| Crystal | Space group | Case | Theory | Remark | Result |
|---|---|---|---|---|---|
| Gd$_2$RuO$_6$ | C2/c, No. 15 | neutral Ru vacancy (V$_{Ru}$), Ru-rich limit | DFT-r2SCAN | - | formation enthalpy 7.21 eV |
| (001) NdAg₂Ge₂ surface | I4/mmm, #139 | outermost layer half a plane of Ag, subsurface Ge | DFT-r2SCAN | - | surface relaxation Δz of the outer Ag atoms (relative to the slab center, outward positive) -0.57 Å |
| (101) YbSb₂S₄ surface | Pnma, #62 | outermost layer S, subsurface Sb | DFT-r2SCAN | - | magnetic moment within the atomic spheres of the uppermost Yb atoms 0.51 Bohr magnetons |
| Cr$_3$GaN(1 1 0) surface | P-4m2, No. 115 | 2 Cr termination above CrGaN | DFT-r2SCAN | - | workfunction 3.89 eV |
| CdCN$_2$ | R-3m, No. 166 | - | r2SCAN with HSE06 band edges | - | Fermi-level limit for hole doping measured upward from the top of the valence band 0.53 eV; depth of the n-type pinning level below E$_C$ 0.97 eV |
| ZrNBr | Pmmn, No. 59 | - | r2SCAN+rVV10 | - | layer strain upon isolation from the bulk 0.0 %; d$_{interlayer}$ (bulk) 8.70 Å; shortest interlayer contact distance d$_{min}$ 3.88 Å |
| TlTmSe$_2$(10-17) surface | R-3m, No. 166 | a half-occupied layer of Tl termination above Se, from the bulk band edges | r2SCAN+rVV10 | 4f levels left out | electron affinity 2.80 eV |
| Nd$_4$PdO$_7$(3 -1 0) surface | P-1, No. 2 | O termination above Nd$_3$O$_5$ (out of Nd$_6$Pd$_2$O$_{10}$), Nd and O, from the bulk band edges | DFT-HSE06 | 4f levels left out | electron affinity 2.61 eV |
| SiAs | R-3m, No. 166 | - | r2SCAN+rVV10 | - | layer exfoliation energy 17.3 meV Å⁻²; E$_{exf}$ 51 meV atom⁻¹; monolayer IP 5.88 eV; electron affinity (EA) of a single layer 3.72 eV |
| Mg$_4$SnSe$_6$ | Cc, No. 9 | F atom occupying a Se lattice site (F$_{Se}$), Wyckoff position 4a at (0.12, 0.27, 0.29), chemical potentials most favourable to the defect | r2SCAN+rVV10 with HSE06 band edges | - | defect formation energy E^f for a mid-gap Fermi level 1.30 eV |
| Ba$_5$Pt$_2$O$_9$ | P321, No. 150 | Y atom occupying a Ba lattice site (Y$_{Ba}$), 2d position, fractional coordinates 1/3, 2/3, 0.25 | r2SCAN with HSE06 band edges | - | 300 K emission peak width (FWHM) for capture of a VBM hole by the 0 charge state 0.66 eV |
| LiSbS2 | R-3 | (10-11) surface, ending in Sb over S | DFT-r2SCAN | - | surface relaxation Δz of the outer Sb atoms (relative to the slab center, outward positive) -0.06 Å |
| C15 CaAl2 | Fd-3m | (110) surface, ending in Al over CaAl | DFT-r2SCAN | - | workfunction 4.27 eV |
| Sc$_2$Al(0001) surface | P6$_3$/mmc, No. 194 | a half-occupied layer of Sc termination above ScAl | DFT-r2SCAN | - | magnetic moment within the atomic spheres of the uppermost Sc atoms 0.56 Bohr magnetons |
| NaErO$_2$ | C2/c, No. 15 | Mg atom occupying a Na lattice site (Mg$_{Na}$), site 4e, (x, y, z) = (0, 0.82, 0.25), μ limit with the lowest defect E$_{form}$ | r2SCAN with HSE06 band edges | further charges may be stable | defect formation energy E^f for a mid-gap Fermi level -0.28 eV |
| YTiRuSi$_2$(0 0 1) surface | I-4m2, No. 119 | a half-occupied layer of Y termination above Si | DFT-r2SCAN | - | surface relaxation Δz of the outer Y atoms (relative to the slab center, outward positive) -0.30 Å |